First-principles data

We ran DFT (r2SCAN) on Ag2Ba3Si4 (space group C2/m, no. 12) and found that its mean Bader charge (Ba) is 1.26 e, its mean Bader charge (Ag) is -0.59 e and its mean Bader charge (Si) is -0.65 e.

We ran DFT (r2SCAN) on UO8H7P3 (space group P212121, no. 19) and found that its shear modulus is 10.9 GPa, its Young's modulus is 26.7 GPa, its Poisson ratio is 0.23, its density is 3.42 g/cm³, its hydrostatic bulk modulus is 16.0 GPa and its universal anisotropy index is 0.39.

We ran DFT (r2SCAN) on Sc3MoRu4 (space group R-3m) and found that its mean Bader basin volume (Sc) is 9.7 Å³, its mean Bader basin volume (Mo) is 14.7 Å³ and its mean Bader basin volume (Ru) is 20.7 Å³.

When EuPd2Al3 (space group P6/mmm) is calculated with DFT (r2SCAN), the magnetisation is 0.76 T and the spin polarisation at Fermi level is 47 %.